{"formula": "TiTa2NbC4", "sg": "Cmmm", "case": "+4.5% shear deformation between [100] and [001]", "xc": "GGA-PBEsol", "electronic density of states near the Fermi level (within about 0.2 eV) [states/eV per atom]": 0.334, "elastic strain energy [meV atom⁻¹]": 19.72, "τ_shear [GPa]": 13.20}
{"formula": "Ga2Al2As3Bi", "sg": "Pm", "xc": "HSEsol", "remark": "doubtful: the step to a band edge, which was taken from another method's bands, may not hold here", "calculated energy band gap [eV]": 0.00}
{"formula": "MnZrO3", "sg": "R-3", "xc": "rev-vdW-DF2+U", "electron effective mass [m0]": 2.03}
{"formula": "Mg7Li", "sg": "P-6m2", "xc": "LAK", "remark": "doubtful: it includes the strain energy of another functional's geometry", "E_form [eV per atom]": -0.02}
{"formula": "AgInTe2", "sg": "P-4m2", "case": "+3.6% shear deformation between [001] and [110]", "xc": "PBEsol+D3", "elastic strain energy [meV atom⁻¹]": 2.116, "τ_shear [GPa]": 0.587}
{"formula": "La4B2N5", "sg": "C2/m", "case": "-0.8% uniaxial strain along [100]", "xc": "CHGNet 0.3.0 (machine-learned potential)", "elastic strain energy [meV atom⁻¹]": 0.207, "σ_uniaxial (tensile > 0) [GPa]": -0.546}
{"formula": "tetragonal BaTiO3", "xc": "GGA-PBE", "remark": "doubtful", "lowest zone-center optical phonon frequency (negative if imaginary) [cm-1]": -131.9}
{"formula": "Ga3ScO6", "sg": "Cm", "case": "-3.6% equibiaxial strain in (001), other strain components zero", "xc": "GGA-PBE", "elastic strain energy [meV atom⁻¹]": 33.90, "average in-plane stress (tensile positive) [GPa]": -13.72}
{"formula": "Ta3Ge2Si4", "sg": "C2", "case": "+1% strain applied along the [100] axis", "xc": "GGA-PBE", "length of lattice vector a [Å]": 4.923, "lattice parameter b [Å]": 8.425, "c-axis lattice parameter [Å]": 6.655, "density [g/cm^3]": 9.630, "⟨d_NN⟩ [Å]": 2.599, "minimum first-shell coordination distance d_min of Ta [Å]": 2.624}
{"formula": "ordered Ge0.375Si0.625", "sg": "Amm2", "case": "-0.8% strain applied along the [010] axis", "xc": "GFN1-xTB (tight binding)", "V/N [Å³/atom]": 22.7}
{"formula": "B2NP", "sg": "Amm2", "case": "at a pressure of 2 GPa", "xc": "HSE06@PBE", "calculated min. direct gap [eV]": 1.697}
{"formula": "2H-WSe2", "sg": "P63/mmc", "case": "(0001)-plane biaxial strain: -1%", "xc": "HSE", "remark": "doubtful: the step to a band edge, which was taken from another method's bands, may not hold here", "calculated energy band gap [eV]": 1.33, "lab value": "unstrained WSe2 (layer-type, P63/mmc): band gap 1.2 eV"}
{"formula": "ordered AlSe0.75S0.25", "sg": "P3m1", "xc": "LDA", "V/N [Å³/atom]": 23.2}
{"formula": "In3BP4", "sg": "R3m", "xc": "GGA-PBEsol", "V/N [Å³/atom]": 21.9}
{"formula": "Sn4Ge3", "sg": "C2/m", "case": "+2.4% biaxial strain in the (010) plane", "xc": "GGA-PBE", "V/N [Å³/atom]": 25.6}
{"formula": "SnPtS3Se", "case": "free-standing 2D crystal", "xc": "PET-OMAD-S (machine-learned potential)", "E_form [eV per atom]": -0.44}
{"formula": "SnSiO4", "sg": "Cmmm", "xc": "LAK", "calculated energy band gap [eV]": 3.18}
{"formula": "InScAl2O6", "sg": "Cm", "xc": "GGA-PBEsol", "E_form [eV per atom]": -2.74}
{"formula": "Ti2PbC MAX phase", "case": "+1.5% equibiaxial strain in (0001), other strain components zero", "xc": "optB88-vdW", "electronic density of states near the Fermi level (within about 0.2 eV) [states/eV per atom]": 0.584}
{"formula": "MoSnPt2S8", "sg": "C2/m", "xc": "PET-OMat-S (machine-learned potential)", "E_form [eV per atom]": -0.36}
{"formula": "Rb2Fe6O7", "sg": "Pnnm", "xc": "PBE+U", "E_form [eV per atom]": -1.46}
{"formula": "SrAu5", "sg": "P6/mmm", "xc": "r²SCAN", "E_form [eV per atom]": -0.49}
{"formula": "HfZr2TiN4", "sg": "Pmm2", "case": "(001)-plane biaxial strain: -3%", "xc": "r²SCAN", "longest Ti bond length in the first coordination shell [Å]": 2.199, "strain perpendicular to the (001) plane [%]": 2.201}
{"formula": "Ga2Al5P2As5", "sg": "R3m", "xc": "GGA-PBE", "length of lattice vector a [Å]": 4.011, "c-axis lattice parameter [Å]": 68.74, "density [g/cm^3]": 3.698, "⟨d_NN⟩ [Å]": 2.441}
{"formula": "ordered Sn0.25Si0.75", "sg": "P3m1", "xc": "LDA", "lowest zone-center optical phonon frequency (negative if imaginary) [cm-1]": 65.52}
{"formula": "HgVSe2S", "case": "free-standing 2D crystal, at the lattice parameters of HgPSe2S", "xc": "GGA-PBE", "electron affinity [eV]": 4.91}
{"formula": "SrZrPt2Ga2", "sg": "Imm2", "case": "at a pressure of 0.5 GPa", "xc": "rev-vdW-DF2", "calculated energy band gap [eV]": 0.00}
{"formula": "BC2O", "sg": "Pmm2", "case": "at the lattice parameters of BC2N", "xc": "GGA-PBEsol", "⟨d_NN⟩ [Å]": 1.441, "⟨d_NN⟩ (O site, 4-fold coordination) [Å]": 1.665}
{"formula": "Sn3Al", "sg": "P4/mmm", "xc": "LDA", "remark": "doubtful: it relaxed to a cell whose proportions differ from the given one's by over 8%; without LO-TO splitting", "maximum zone-center phonon frequency (no LO-TO splitting) [cm-1]": 194}
{"formula": "HfNbS4", "case": "sheet, -1% biaxial strain in its plane", "xc": "GGA-PBEsol", "calculated energy band gap [eV]": 0.00}
{"formula": "pyrite-type HAlO2", "case": "+1.6% strain applied along the [001] axis", "xc": "r²SCAN", "electron effective mass [m0]": 0.38}
{"formula": "WCrO6", "sg": "P4/mmm", "case": "on the lattice of WMoO6", "xc": "GGA-PBE", "spin polarization near the Fermi level [%]": -46.48}